amorphous In-Ga-Zn oxide (In:Ga:Zn = 5:1:6), O atom (bonded to 2 In and 1 Zn; 3.00 Å from the defect) at interstitial H (charge -1; as a hydroxyl; nearest metals Zn at 2.6 Å, In at 2.7 Å, Ga at 2.8 Å, Zn at 2.8 Å and In at 2.8 Å); r2SCAN meta-GGA (remark: not checked against measurements; a learned potential made the glass; it may ionize in a larger cell; metals trap two of the electrons, and in HSE06 such forms are almost never as stable as charge +1; without the cell's charged background, about 0.2 eV higher per unit of positive charge; with the core hole its sign may differ); initial-state O 1s binding energy relative to the average for oxygen in the defect-free film: -0.30 eV; O 1s binding energy shift without final-state effects, relative to the same atom in the absence of the defect: -0.02 eV